Calculated properties

At the r2SCAN, harmonic level, PtAs (P-3m1) shows a lowest zone-center optical phonon frequency from r2SCAN (imaginary modes shown as negative) of 93 cm^-1, a highest Γ-point phonon frequency without LO-TO splitting (r2SCAN) of 249 cm^-1, a lowest cell-doubling phonon frequency (r2SCAN, negative if imaginary) of 33 cm^-1, a phonon ω_min (r2SCAN, negative if imaginary, else 0) of 0 cm^-1, a maximum phonon wavenumber at the r2SCAN level of 249 cm^-1 and an average phonon frequency ⟨ω⟩ calculated with r2SCAN of 157 cm^-1.